elementary step NiCl2* → NiCl* + Cl* on NiSi(111) (Ni/Si termination, I precoverage 5.2 nm⁻²), surface cell area 1.16 nm²; RPBE//rev-vdW-DF2 (remark: the layer rearranges into a higher form than its reference, and a lower one may exist; the barrier may be too high, as the path starts above the reactants' lowest state; the saddle has no imaginary mode on a rigid slab; the saddle is mainly another motion than the bond's breaking); reverse activation energy relative to the separately adsorbed products 1.02 eV
elementary step CH3OH* → CH3O* + H* on (CH3)3CN-covered Mo(110) with 2.9 preadsorbed (CH3)3CN per nm², surface cell area 1.75 nm²; RPBE//rev-vdW-DF2; reverse activation energy relative to the separately adsorbed products 1.60 eV
reaction Ru(PF3)2* → Ru(PF3)* + PF3* on the Ru/Si termination of CsCl-type RuSi(110) precovered by Si at 14.4 per nm², surface cell area 0.97 nm²; optB88-vdW//rev-vdW-DF2 (remark: the same calculation in rev-vdW-DF2 missed its lab check on clean surfaces' barriers; an adsorbed state may be short-lived; the barrier may be too high, as the path starts above the reactants' lowest state; the surface itself rearranges); reverse activation energy relative to the separately adsorbed products 1.22 eV
reaction Al(CH3)* → Al* + CH3* on Al/Ir-terminated IrAl(110) precovered with 9.8 Al per nm², surface cell area 1.02 nm²; RPBE//rev-vdW-DF2 (remark: the search may have missed a lower arrangement of the layer); reverse activation energy relative to the separately adsorbed products 0.70 eV; transition-state energy relative to that on the clean surface, both referenced to the gas phase -0.48 eV
reaction SiH3Cl* → SiH3* + Cl* on Si-terminated PtSi(011) (axes b < a < c) precovered with 6.3 Cl per nm², surface cell area 1.58 nm²; optB88-vdW//rev-vdW-DF2 (remark: the same calculation in rev-vdW-DF2 missed its lab check on clean surfaces' barriers; the layer rearranges into a higher form than its reference, and a lower one may exist; the surface itself rearranges); reverse activation energy relative to the separately adsorbed products 1.41 eV
the reaction H2* + F* → HF* + H* on Ru(0001) precovered with 11.8 F per nm², 1.02 nm² cell; r²SCAN+rVV10//rev-vdW-DF2 (remark: the same calculation in rev-vdW-DF2 missed its lab check on clean surfaces' barriers; an adsorbed state may be short-lived); reverse activation energy relative to the separately adsorbed products 1.58 eV
SiHCl3* dissociation into SiHCl2* and Cl* on Si-terminated CoSi2(111) with 5.4 preadsorbed Co atoms per nm², surface cell area 1.12 nm²; RPBE//rev-vdW-DF2 (remark: the program warned about an electronic state; DFT didn't follow the whole path); reverse activation energy relative to the separately adsorbed products 1.75 eV; transition-state energy referenced to the vapour-phase reactant 0.42 eV
the reaction SiHCl3* → SiHCl2* + Cl* on Si-terminated tetragonal WSi2(112) precovered with 4.0 N(CH3)2 per nm², 1.24 nm² cell; RPBE//rev-vdW-DF2 (remark: the barrier may be too low, as DFT didn't follow the whole path); reverse activation energy relative to the separately adsorbed products 0.75 eV; transition-state energy referenced to the vapour-phase reactant 1.51 eV
reaction Si2H6* → SiH3SiH2* + H* on Si-terminated IrSi(011) (axes b < a < c) precovered with 7.6 Si per nm², surface cell area 1.57 nm²; RPBE//rev-vdW-DF2; reverse activation energy relative to the separately adsorbed products 1.24 eV; transition-state energy referenced to the vapour-phase reactant 0.50 eV
the reaction Ir(CH2CHCH2)3* → Ir(CH2CHCH2)2(CH2CCH2)* + H* on Ir(111) precovered with 5.0 CH3C per nm², 1.61 nm² cell; RPBE//rev-vdW-DF2 (remark: the barrier may be too low, as DFT didn't follow the whole path); reverse activation energy relative to the separately adsorbed products 0.68 eV
the reaction NiCl2* + Si* → NiCl* + SiCl* on Si-terminated NiSi2(111) precovered with 15.6 Si per nm², 1.15 nm² cell; RPBE//rev-vdW-DF2 (remark: an adsorbed state may be short-lived; the surface itself rearranges; a lower path, on which other bonds change too, may exist; the path may rise further; only an estimate, as no saddle converged); reverse activation energy relative to the separately adsorbed products 1.20 eV
Ti(CH3)Cl* → TiCl* + CH3* step on Al-terminated Al3Ti(110) already holding 5.7 Al(CH3)* per nm², surface cell area 1.4 nm²; RPBE//rev-vdW-DF2 (remark: the layer rearranges into a lower form than its reference; the layer has a lower arrangement that the search missed; the saddle has no imaginary mode on a rigid slab; the search may have missed a lower arrangement of the layer); reverse activation energy relative to the separately adsorbed products 0.75 eV
elementary step SiH2I2* → SiH2I* + I* on CoSi(100) (Co/Si termination, Cl precoverage 8.5 nm⁻²), surface cell area 1.17 nm²; rev-vdW-DF2 (remark: this method missed its lab check on clean surfaces' barriers; the surface itself rearranges; the layer rearranges into a higher form than its reference, and a lower one may exist; the saddle has no imaginary mode on a rigid slab; the barrier may be too low, as DFT didn't follow the whole path); reverse activation energy relative to the separately adsorbed products 1.11 eV
dissociation of adsorbed Si2H6 into 2 adsorbed SiH3 on the Si-terminated TaSi2(10-12) surface precovered with 9.2 Cl per nm², surface cell area 1.53 nm²; optB88-vdW//rev-vdW-DF2 (remark: the same calculation in rev-vdW-DF2 missed its lab check on clean surfaces' barriers; the surface itself rearranges; the layer rearranges into a higher form than its reference, and a lower one may exist; the layer has a lower arrangement that the search missed; counts from the reactant's rearranged layer; the top may be too high, as its layer is in a higher form than the reactant's; may include a further rebuilding of the surface; the layer is metastable; only an estimate, as no saddle converged); reverse activation energy relative to the separately adsorbed products 1.27 eV
elementary step SiH2Cl2* → SiH2Cl* + Cl* on the Cl-precovered (9.1 per nm²) Si-terminated NbSi2(10-12) surface, surface cell area 1.53 nm²; r²SCAN+rVV10//rev-vdW-DF2 (remark: the same calculation in rev-vdW-DF2 missed its lab check on clean surfaces' barriers; the surface itself rearranges; the layer rearranges into a higher form than its reference, and a lower one may exist; an adsorbed state may be short-lived; the layer has a lower arrangement that the search missed; counts from the reactant's rearranged layer; the top may be too high, as its layer is in a higher form than the reactant's; the search may have missed a lower arrangement of the layer; may include a further rebuilding of the surface; only an estimate, as no saddle converged); reverse activation energy relative to the separately adsorbed products 1.96 eV